Simulation summary

| Crystal | Symmetry | Case | Method | Computed bandgap [eV] |
|---|---|---|---|---|
| tetragonal GaNaGeO4 | I-4 | - | GW (G0W0 from HSE06) | 6.71 |
| trigonal Ga3NAs2 | P3m1 | ε_biax = +2.4% in the (10-10) plane | HSE06 | 0.00 |
| tetragonal Bi2N | I4_1/amd | - | HSE06 | 0.00 |
| tetragonal Ag4La | I4/mmm | - | HSE06 | 0.00 |